Calculated properties

crystal; symmetry; functional; formation energy [eV/atom]; measured
Sc3Te2Se2; C2/m, monoclinic; HSE06; -1.7; -
Ag2CdSnSe4; Aem2; r2SCAN; -0.3; Ag2CdSnSe4 (orthorhombic, Cmc21): formation enthalpy = -300.8 kJ/mol (298 K, EMF)